Computed values

Task: estimate the SCAN+rVV10 result for the (010) surface of RbKC2 in Pnma (11.4 Å film).
Answer: computed band gap 3.1 eV

Q: What does DFT (LDA) give for Mo-site Se in cubic perovskite BaMoO3 in #221 (doped with 25% selenium) (remark: doubtful: the average over energy may be far from the value at the Fermi level itself, and can even change the other way)?
A: The density of states within about 0.4 eV of the Fermi level is 0.339 states/eV per atom.

Task: estimate the r²SCAN+SOC result for TaNbW2(110) in #225 (film thickness 9.1 Å).
Answer: density of states within about 0.2 eV of the Fermi level 0.830 states/eV per atom

Q: What does DFT (r2SCAN) give for CeCoGeH(101) in #129 (film thickness 10.4 Å)?
A: The electron affinity is 4.0 eV.

Task: estimate the rVV10 result for a two-dimensional crystal of VSe2 (vanadium(IV) selenide) in #187 (1L).
Answer: electron affinity 5.4 eV

Task: estimate the DFT (PBEsol) result for neutral antisite vanadium on the Mo sublattice (next to 4 Ge, 8 Mo and 2 V) in VMo5Ge2 in #115 (32-atom cell, chemical potentials of the pure elements).
Answer: formation energy -0.5 eV

Task: estimate the DFT (r2SCAN) result for TiCu3O4 in #8.
Answer: density of states within about 0.4 eV of the Fermi level 0.484 states/eV per atom

Task: estimate the hybrid DFT (HSE06) result for a neutral Sb-site vacancy in Nb8RhCo2Sb4 in #121 (30-atom supercell).
Answer: density of states within about 0.4 eV of the Fermi level 0.557 states/eV per atom